Crystal & System & Theory & Remark & Result \\
\hline
bare RuO$_{2}$ film surface, (110) orientation & reaction Ti(NMe2)4 → Ti(NMe2)3* + NMe2* (dissociative adsorption), 1.18 nm² cell & r2SCAN+rVV10 & not checked against measurements; r2SCAN+rVV10's magnetism here may be an artefact & E$_{ads}$ of the unreacted molecule (negative = bound) -2.69 eV; energy of reaction from isolated reactants to product, at the best site identified -5.73 eV \\
hydroxylated monoclinic ZrO$_{2}$ ($\bar{1}$11) with a bridging OH density of 4.5 nm⁻² & reaction O-AlEt2* + H2O → O-AlEt(OH)* + C2H6 (co-reactant's ligand exchange; following O-H* + AlEt3 → O-AlEt2* + C2H6; the grafted Al is bonded to two O of the surface), 1.33 nm² cell & HSE06-D3(BJ)//r2SCAN+rVV10 & not checked against measurements & binding energy of the reactant to the surface (negative if bound) -1.31 eV; net energy change from isolated reactants to isolated products at the most favorable site examined -2.19 eV \\
(101)-oriented alpha-cristobalite SiO$_{2}$ with a silanol number of 4.9 OH/nm2 (all single silanols) & reaction O-H* + W(NtBu)2(NMe2)2 → O-W(NtBu)(NHtBu)(NMe2)2* (addition across a double bond), 1.63 nm² cell & r2SCAN+rVV10 & not checked against measurements & binding energy of the reactant to the surface (negative if bound) -1.17 eV; reaction energy ΔE (separated reactants → product) -1.57 eV; reaction energy referenced to the separated reactants, for the most favorable site found -1.77 eV \\
H-covered InN(000-1) & reaction InCH3(g) + H* → InH(CH3)* (insertion in a surface bond) at a surface N atom, H on three top atoms in four, 1.30 nm² cell & r2SCAN+rVV10 & not checked against measurements & E$_{ads}$ of the unreacted molecule (negative = bound) -1.49 eV; reaction energy from separated reactants to product -0.92 eV \\
hydroxylated m-HfO$_{2}$($\bar{1}$11) with 2.3 terminal and 2.3 bridging OH groups per nm² & reaction O-H* + Mn(EtCp)2 → O-Mn(EtCp)* + EtCpH (first ligand exchange), 1.31 nm² cell & r2SCAN+rVV10 & not checked against measurements; a bond of the adsorbed molecule has already changed; the gas's spin state is unsure & E$_{ads}$ of the unreacted molecule (negative = bound) -1.70 eV \\
LaF$_{3}$(0001) surface & ligand transfer F* + SiCl3(CH3) → Cl* + SiFCl2(CH3), which hands Cl to a top La atom (originally bonded to 9 F), 1.33 nm² cell & HSE06-D3(BJ)//r2SCAN+rVV10 & not checked against measurements; other bonds change too & adsorption energy E$_{ads}$ prior to reaction, with negative values for exothermic adsorption -0.74 eV; ΔE (separated reactants → separated products) -0.66 eV; reaction energy before product desorption, relative to the separated reactants -1.43 eV; product desorption energy 0.77 eV \\
(10$\bar{1}$0)-oriented β-Si$_{3}$N$_{4}$ covered by NH$_{2}$ and NH species at respective areal densities of 4.5 and 4.5 per nm² & etch step (*N)SiF3 + H2O(g) → *NH + SiF3(OH)(g) (H2O breaking the last Si-N back bond; once the site has reacted with 2 HF; the site also has a dative bond to *NH2), 1.32 nm² cell & HSE06-D3(BJ)//r2SCAN+rVV10 with a ωB97M-V cluster correction & not checked against measurements & adsorption energy ΔE$_{ads}$ of the unreacted species (more negative = more strongly bound) -0.62 eV; ΔE$_{rxn}$ with reactants and products at infinite separation 0.02 eV \\
hydroxylated hexagonal La$_{2}$O$_{3}$(0001) (10.0 OH nm⁻²) & reaction O-Zr(NMe2)3* + H2O → O-Zr(NMe2)2(OH)* + HNMe2 (co-reactant's ligand exchange; following O-H* + Zr(NMe2)4 → O-Zr(NMe2)3* + HNMe2; the grafted Zr is bonded to one O and two OH of the surface), 1.20 nm² cell & r2SCAN+rVV10 & not checked against measurements & E$_{ads}$ of the unreacted molecule (negative = bound) -0.93 eV; energy of the separated products relative to the separated reactants -0.66 eV; reaction energy ΔE, separated reactants → adsorbed products (before desorption) -0.88 eV; desorption energy of the gaseous product 0.22 eV \\
clean Si(001)-2×1 & reaction H2S(g) → SH* + H* (dissociative adsorption) at facing atoms of two dimer rows (bare Si and bare Si), 2.36 nm² cell & RPBE//r2SCAN+rVV10 & not checked against measurements & E$_{ads}$ of the unreacted molecule (negative = bound) -0.50 eV \\
H-terminated Ge(111) (one H per surface Ge atom) & etch step (*Ge)SiBr3 + H2O(g) → *GeH + SiBr3(OH)(g) (H2O breaking the last Si-Ge back bond), 1.25 nm² cell & rev-vdW-DF2//r2SCAN+rVV10 & not checked against measurements & adsorption energy ΔE$_{ads}$ of the unreacted species (more negative = more strongly bound) -0.20 eV; ΔE$_{rxn}$ with reactants and products at infinite separation -0.17 eV; energy of the adsorbed products relative to the separated reactants -0.52 eV; desorption energy of the gas-phase product 0.35 eV \\
LaCl3(10-10) & ligand transfer Cl* + Zn(C2H5)2 → C2H5* + ZnCl(C2H5), which hands C2H5 to a top La atom (originally bonded to 8 Cl), 1.96 nm² cell & r2SCAN+rVV10 & not checked against measurements & adsorption energy E$_{ads}$ prior to reaction, with negative values for exothermic adsorption -0.90 eV; ΔE (separated reactants → separated products) 1.00 eV; reaction energy before product desorption, relative to the separated reactants 0.00 eV; product desorption energy 1.00 eV \\
bare GaN film surface, (10$\bar{1}$0) orientation & reaction N2H4 → NHNH2* + H* (dissociative adsorption), 0.99 nm² cell & r2SCAN+rVV10 & not checked against measurements & E$_{ads}$ of the unreacted molecule (negative = bound) -2.14 eV; reaction energy from separated reactants to product -2.62 eV; energy of reaction from isolated reactants to product, at the best site identified -3.12 eV \\
OH-terminated amorphous InGaZnO$_{4}$ (6.9 OH nm⁻²) & reaction O-H* + SiMe3(NHSiMe3) → O-SiMe3* + SiMe3(NH2) (first ligand exchange), 1.16 nm² cell & rev-vdW-DF2//r2SCAN+rVV10 & not checked against measurements; one patch of a glass that a learned potential made & binding energy of the reactant to the surface (negative if bound) -1.21 eV; reaction energy with reactants and products at infinite separation -0.68 eV; net energy change from isolated reactants to isolated products at the most favorable site examined -0.77 eV; ΔE (separated reactants → adsorbed products, before desorption) -1.71 eV; desorption energy of the gas-phase product 1.04 eV \\
clean AlAs(110) surface & reaction Te(C2H5)2(g) → TeC2H5* + C2H5* (dissociative adsorption; TeC2H5 goes to the As atom and C2H5 to the Al atom) at two bonded surface atoms (bare Al and bare As), 1.36 nm² cell & RPBE//r2SCAN+rVV10 & not checked against measurements & binding energy of the reactant to the surface (negative if bound) -0.52 eV; reaction energy ΔE (separated reactants → product) -0.54 eV \\
otherwise clean GaN(10$\bar{1}$0) slab with a single Al atom in the nearest like top site that has no bond to the site & reaction NH3(g) + CH3* → NH2* + CH4(g) (exchange with a surface group; the molecule's H atom bonds to the surface group's C atom, and the rest of the molecule stays on the surface) at a surface Ga atom, a neighbouring N bears H, 1.32 nm² cell & rev-vdW-DF2//r2SCAN+rVV10 & not checked against measurements & E$_{ads}$ of the unreacted molecule (negative = bound) -1.88 eV; energy of the separated products relative to the separated reactants -0.82 eV; reaction energy ΔE, separated reactants → adsorbed products (before desorption) -0.60 eV \\
otherwise clean GaP(001)-2×4 with mixed dimers & reaction PH3(g) + Cl* → PH2* + HCl(g) (exchange with a surface group; the molecule's H atom bonds to the surface group's Cl atom, and the rest of the molecule stays on the surface) at a surface Ga atom, a neighbouring P bears H, 2.36 nm² cell & rev-vdW-DF2//r2SCAN+rVV10 & not checked against measurements & binding energy of the reactant to the surface (negative if bound) -0.63 eV; reaction energy with reactants and products at infinite separation 0.66 eV; ΔE (separated reactants → adsorbed products, before desorption) 0.42 eV; desorption energy of the gas-phase product 0.24 eV \\
adsorbate-free Pd(111) & reaction AlMe3 → AlMe2* + Me* (dissociative adsorption), 1.05 nm² cell & r2SCAN+rVV10 & not checked against measurements; r2SCAN+rVV10's magnetism here may be an artefact & E$_{ads}$ of the unreacted molecule (negative = bound) -2.20 eV; reaction energy from separated reactants to product -2.42 eV \\
otherwise H-covered 4H-SiC(0001) & reaction H(g) + SiH2Cl* → SiH2* + HCl(g) (abstraction by a radical) at a surface Si atom, a neighbouring Si bears H, 0.98 nm² cell & ωB97M-V//r2SCAN+rVV10 with a CCSD(T) cluster correction & not checked against measurements & E$_{ads}$ of the unreacted molecule (negative = bound) 0.00 eV; energy of the separated products relative to the separated reactants -0.15 eV; reaction energy ΔE, separated reactants → adsorbed products (before desorption) -0.28 eV; desorption energy of the gaseous product 0.12 eV \\
clean InAs(110) surface & reaction Zn(C2H5)2(g) → ZnC2H5* + C2H5* (dissociative adsorption; ZnC2H5 goes to the As atom and C2H5 to the In atom) at two bonded surface atoms (bare In and bare As), 1.57 nm² cell & HSE06-D3(BJ)//r2SCAN+rVV10 & not checked against measurements & E$_{ads}$ of the unreacted molecule (negative = bound) -1.13 eV; reaction energy from separated reactants to product -1.44 eV \\
diamond(100)-2×1 with two H per surface dimer, one on each atom & etch step H2O2(g) → H2O (near the surface, with no covalent bond to it) + O (on a further C and a further H), with the surface's C-H parted (the first reaction of H2O2 near the C-C back bond of (*C)2(*CH)CH), 1.01 nm² cell & RPBE//r2SCAN+rVV10 & not checked against measurements & adsorption energy E$_{ads}$ prior to reaction, with negative values for exothermic adsorption 0.08 eV; reaction energy relative to the separated reactants -2.49 eV \\
fluorinated ZnO(10$\bar{1}$0) in the wurtzite structure, 11.9×10¹⁴ F/cm² & ligand transfer F* + CF3COOH → CF3COO* + HF, which hands CF3COO to a top Zn atom (originally bonded to 4 F and 1 O), 1.34 nm² cell & RPBE//r2SCAN+rVV10 & not checked against measurements; the surface is metastable, as it has a lower form & adsorption energy E$_{ads}$ prior to reaction, with negative values for exothermic adsorption 0.05 eV; reaction energy before product desorption, relative to the separated reactants 0.14 eV; reaction energy ΔE = E(separated products) − E(separated reactants), lowest-energy surface structure found 0.62 eV \\
hydroxylated β-Ga2O3(010), with 5.8 terminal OH and 5.8 bridging OH per nm² & reaction OH* + H2O2 → OOH* + H2O (surface group's replacement), 1.37 nm² cell & RPBE//r2SCAN+rVV10 & not checked against measurements & E$_{ads}$ of the unreacted molecule (negative = bound) -0.31 eV; energy of the separated products relative to the separated reactants 0.49 eV; reaction energy for the lowest-energy site found, between separated reactants and separated products 0.00 eV; reaction energy ΔE, separated reactants → adsorbed products (before desorption) -0.07 eV; desorption energy of the gaseous product 0.56 eV \\
In$_{2}$O$_{3}$(111) (bixbyite, Ia-3, fluorinated surface, 3.4 F/nm²) & ligand transfer F* + Al(CH3)3 → CH3* + AlF(CH3)2, which hands CH3 to a top In atom (originally bonded to 3 O and 3 F), 1.78 nm² cell & r2SCAN+rVV10 & not checked against measurements; the reagent may bind far more strongly at the surface's O & adsorption energy E$_{ads}$ prior to reaction, with negative values for exothermic adsorption -1.78 eV \\
clean zb ZnS(110) slab & etch step *Zn + *SH + HCl(g) → *Zn-Cl + H2S(g) (HCl turning SH into H2S; once the site has reacted with 1 HCl), 1.22 nm² cell & RPBE//r2SCAN+rVV10 & not checked against measurements & adsorption energy E$_{ads}$ prior to reaction, with negative values for exothermic adsorption -0.15 eV; ΔE (separated reactants → separated products) 0.23 eV \\